Computed values

Calculations on a t-ZrO2 (112) slab in vacuum (P42/nmc, 8 cation layers) (-3% biaxially strained bare slab, indexed to a 3.6 × 3.6 × 5.2 Å cell) with one-shot HSE06 on r2SCAN+rVV10 orbitals and geometries (remark: not checked against measurements; it may have no barrier to the lower form; only metastable; the k-mesh can miss a band edge) yield an energy from the valence band maximum to the vacuum level (average of both surfaces) of 6.71 eV, a χ (mean of both faces) of 2.05 eV and a calculated VBM–CBM gap (counting any surface states) of 4.66 eV.